Task: estimate the DFT-r2SCAN result for Al4AsBi3 in P-43m.
Answer: calculated E_gap 0.40 eV

Q: What does DFT-HSE06 give for NbAuB in P-62m, no. 189?
A: The DOS within ~0.2 eV of EF is 0.554 states/eV per atom.

Q: What does TASK give for Ca2ZrTiN4 in P4mm, no. 99 (remark: doubtful)?
A: The conduction-band effective mass is 0.39 mₑ.

Q: What does SevenNet-0 (machine-learned potential) give for Zr4GaO2S in P-6m2, no. 187?
A: The incompressibility is 142 GPa.